Simulation summary

We ran r2SCAN meta-GGA on a Zn atom (bonded to 4 O; 2.66 Å from the defect) at interstitial H (charge +1; as a hydroxyl; nearest metals Ga at 2.4 Å, Ga at 2.6 Å, Zn at 2.7 Å, Zn at 2.9 Å and In at 3.2 Å) in underdense amorphous InGaZnO4 of density 4.75 g/cm³ (remark: not checked against measurements; a learned potential made the glass; without the cell's charged background, about 0.2 eV higher per unit of positive charge; with the core hole its sign may differ) and found that its initial-state Zn 1s binding-energy shift (relative to its element's mean in the defect-free film) is 0.65 eV and its initial-state Zn 1s binding-energy shift (relative to the same atom without the defect) is 0.50 eV.